| crystal | symmetry | case | method | mean nearest-neighbour distance [Å] | film thickness measured between the outermost atomic centers [Å] | smallest interatomic separation [Å] |
|---|---|---|---|---|---|---|
| Sc3Ga2N5 | C2/m | (100) facet, d_slab = 10.4 Å | LDA | 2.057 | 9.621 | 1.914 |
| BeZnO2 | I-42d | (110) facet, d_slab = 9.0 Å | GGA-PBEsol | 1.686 | 7.857 | 1.532 |
| InBAsP | Pmn2_1 | (100) facet, d_slab = 5.5 Å | GGA-PBEsol | 2.114 | 4.463 | 1.885 |
| SrAg2 | Imma | (110) facet, d_slab = 8.0 Å | GGA-PBEsol | 2.894 | 7.200 | 2.723 |
| IrNiSi2 | Pmc2_1 | (010) facet, d_slab = 11.9 Å | GGA-PBE | 2.328 | 10.79 | 2.310 |
| MgCdSSe | P3m1 | (11-20) facet, d_slab = 4.2 Å | r²SCAN | 2.430 | 2.494 | 2.374 |
| SnCdTe2 | R-3m | (11-20) facet, d_slab = 8.7 Å | GGA-PBEsol | 2.848 | 7.196 | 2.809 |
| cubic SnTe | - | (001) facet, d_slab = 9.4 Å | GGA-PBEsol | 3.043 | 6.162 | 3.005 |
| Ti2CN | R-3m | (11-20) facet, d_slab = 9.1 Å | GGA-PBE | 2.062 | 7.645 | 2.001 |
| AlInO3 | P6_3/mmc | (10-10) facet, d_slab = 5.7 Å | r²SCAN | 1.889 | 4.638 | 1.743 |
| Ga2Al3P4As | R3m | (11-20) facet, d_slab = 5.8 Å | GGA-PBEsol | 2.350 | 4.532 | 2.316 |
| MnP-type NiSi | Pnma | (001) facet, d_slab = 11.0 Å | GGA-PBEsol | 2.260 | 9.572 | 2.223 |